First-principles data

NbTi3 (space group No. 139) was studied in DFT (PBEsol) (remark: doubtful: it includes the strain energy of another functional's geometry), where its formation energy equals 0.1 eV/atom.
Within DFT (PBE), YKOS (space group No. 25) is found to have a formation energy of -2.1 eV/atom.